{"formula": "anhydrous carnotite (KUVO6)", "xc": "r2SCAN + spin-orbit coupling", "magnitude of the valence-band spin splitting [meV]": 0.00, "spin-splitting parameter α of the valence band [eV Å]": 0.00, "magnitude of the conduction-band spin splitting [meV]": 0.00, "conduction band spin splitting parameter αc [eV Å]": 0.00}